Computed values

RaCaScBiO6 (F-43m, #216) was studied in PET-MAD-S 1.6 (machine-learned potential) (remark: without LO-TO splitting), where its highest phonon wavenumber at q = 0 (without LO–TO splitting) equals 731 1/cm.

GeH4 (germane) (C2/c, #15) was studied in HSE06, where its calculated lowest direct bandgap equals 2.124 eV.